Calculated properties

ordered Hf0.5Ti1.5Cu (No. 99)
functional: GGA-PBEsol
N(E) within ~0.2 eV of EF: 0.599 states/eV per atom
VRH shear modulus G: 57.29 GPa
modulus of elasticity (Hill average): 150.5 GPa
elastic stiffness c11: 209.1 GPa
elastic stiffness c12: 81.86 GPa
elastic stiffness c13: 114.3 GPa

VPt8, (110) film, ~12 Å thick, outermost Pt replaced by Pd
functional: HSE
N(E) within ~0.2 eV of EF: 0.774 states/eV per atom

Ba5Mg4In4 (No. 12), (1 0 1) surface, film 9.4 angstroms in thickness
functional: AM05
remark: doubtful: the cells may differ in a second way, such as a distortion that only some of them made, so their differences needn't come from the stated change
N(E) within ~0.2 eV of EF: 0.599 states/eV per atom

MoCoNi2Si5 (Imm2)
functional: r2SCAN+rVV10
N(E) within ~0.2 eV of EF: 0.492 states/eV per atom

Ti2NbRh3 (No. 123), (1 1 0) surface, film 6.2 angstroms in thickness
functional: optB88-vdW
N(E) within ~0.2 eV of EF: 0.904 states/eV per atom

Ca5RhPd4 (P4/mmm), (101) surface, 10.3 Å film
functional: r2SCAN+rVV10
N(E) within ~0.2 eV of EF: 0.408 states/eV per atom

Nb8Pd (No. 69), (0 0 1) surface, film 20.6 angstroms in thickness
functional: GGA-PBEsol
N(E) within ~0.2 eV of EF: 1.042 states/eV per atom

Rh2PtIn (No. 139), (1 0 0) surface, film 8.0 angstroms in thickness
functional: r²SCAN
N(E) within ~0.2 eV of EF: 1.202 states/eV per atom

Ba5Zn4Ga (No. 123), (1 1 0) surface, film 8.5 angstroms in thickness
functional: GGA-PBEsol
remark: doubtful
N(E) within ~0.2 eV of EF: 0.863 states/eV per atom

USb (Fm-3m), (001) surface, 9.1 Å film
functional: GGA-PBEsol
N(E) within ~0.2 eV of EF: 3.593 states/eV per atom
electron spin polarization in an energy window around EF: 87.93 %
largest atomic spin magnetic moment: 2.323 Bohr magnetons

Zr5TaZn4 (No. 123)
functional: r2SCAN+D3(BJ)
N(E) within ~0.2 eV of EF: 0.649 states/eV per atom

Hf5AlPb2, (101) film, about 7 Å thick
functional: TM
N(E) within ~0.2 eV of EF: 0.915 states/eV per atom

VMo (Pm-3m), (110) surface, 8.6 Å film
functional: LDA (VWN)
N(E) within ~0.2 eV of EF: 0.978 states/eV per atom

MgYAu4Zn2 (R-3m), (11-20) surface, 6.7 Å film
functional: GGA-PBEsol
remark: doubtful
N(E) within ~0.2 eV of EF: 0.465 states/eV per atom

VRh4Pt4 (No. 139), (1 1 0) surface, film 5.8 angstroms in thickness
functional: r²SCAN
N(E) within ~0.2 eV of EF: 1.174 states/eV per atom

TiNb2Cu (No. 99)
functional: r2SCAN+rVV10
N(E) within ~0.2 eV of EF: 0.892 states/eV per atom
mean Fermi velocity ⟨vF⟩: 3.602 10⁵ m/s

TiNb (No. 123), (1 1 0) surface, film 7.2 angstroms in thickness
functional: GGA-PBEsol
N(E) within ~0.2 eV of EF: 1.710 states/eV per atom

HfTa2MoC4 (No. 12), (0 1 0) surface, film 4.7 angstroms in thickness
functional: WC
N(E) within ~0.2 eV of EF: 0.610 states/eV per atom

GdPtSi, (110) film, ~7 Å thick, outermost Pt replaced by Pd
functional: HSE
N(E) within ~0.2 eV of EF: 0.399 states/eV per atom
electron spin polarization in an energy window around EF: 23.41 %
largest atomic spin magnetic moment: 7.148 Bohr magnetons

Cu2SiTe3 (No. 44)
functional: r2SCAN+SOC
N(E) within ~0.2 eV of EF: 0.112 states/eV per atom

AuBi (Fm-3m), (110) surface, 10.3 Å film
functional: HSE
N(E) within ~0.2 eV of EF: 0.523 states/eV per atom

HfTi2AlN (No. 63), (1 1 0) surface, film 11.9 angstroms in thickness
functional: GGA-PBEsol
N(E) within ~0.2 eV of EF: 0.831 states/eV per atom

Pd2CuAl3 (P4/mmm), (101) surface, 8.6 Å film
functional: rev-vdW-DF2
N(E) within ~0.2 eV of EF: 0.423 states/eV per atom

PtPd3Cu3 (No. 148), (10-11) surface, film 11.0 angstroms in thickness
functional: r2SCAN+D3(BJ)
N(E) within ~0.2 eV of EF: 0.946 states/eV per atom

Sc5RhPd4 (P4/mmm), (110) surface, 9.2 Å film
functional: r2SCAN+SOC
remark: doubtful: the average over energy may be far from the value at the Fermi level itself, and can even change the other way
N(E) within ~0.2 eV of EF: 0.532 states/eV per atom

TiPd5Cu2 (No. 139), (1 0 0) surface, film 7.9 angstroms in thickness
functional: HSE
N(E) within ~0.2 eV of EF: 0.203 states/eV per atom

Ir2Cu3 (No. 166), (10-11) surface, film 9.2 angstroms in thickness
functional: HSE
N(E) within ~0.2 eV of EF: 0.529 states/eV per atom

Pd4AuCu (No. 123), (1 1 0) surface, film 11.7 angstroms in thickness
functional: GGA-PBEsol
N(E) within ~0.2 eV of EF: 1.387 states/eV per atom

IrNi4 (No. 87), (1 0 0) surface, film 8.4 angstroms in thickness
functional: DFT-LDA
N(E) within ~0.2 eV of EF: 1.921 states/eV per atom

Co4Ni5 (No. 139), (0 0 1) surface, film 3.5 angstroms in thickness
functional: HSE
remark: doubtful: the run may have ended in a false, metastable or unconverged electronic or spin state
N(E) within ~0.2 eV of EF: 0.259 states/eV per atom
electron spin polarization in an energy window around EF: 27.04 %
largest atomic spin magnetic moment: 2.263 Bohr magnetons

V5Pt4Ni (No. 123), (1 0 1) surface, film 10.5 angstroms in thickness
functional: r²SCAN
N(E) within ~0.2 eV of EF: 1.108 states/eV per atom

Mg3La2Pd2, (100) film, about 14 Å thick (on the ordered crystal's own axes), with Ce for the outermost La
functional: GGA-PBEsol
N(E) within ~0.2 eV of EF: 1.463 states/eV per atom
electron spin polarization in an energy window around EF: 54.12 %
largest atomic spin magnetic moment: 1.075 Bohr magnetons